pristine Re(0001), ordered monolayer of the thiol C8H18S (R-SH → RS* + ½ H2, R = octyl), 3.81 molecules per nm², 1 per cell | rev-vdW-DF2 (remark: this kind of calculation missed its lab check; such tilts were far too large) | tilt of the tails from the surface normal 47 degrees